Computed values

r²SCAN+rVV10 run on K₂Mo₂O₇ (potassium dimolybdate) [P2₁/c] finished: pressure coefficient of the mean refractive index = 17.27 10⁻³ per GPa, maximum stress-optic constant C = 24.9 per TPa, maximum acousto-optical figure of merit n⁶p²/(ρv³) for longitudinal sound waves = 47.51 10⁻¹⁵ s³/kg, highest value of the Brillouin figure n⁷p²/(ρv) = 799.1 10⁻⁹ m² s/kg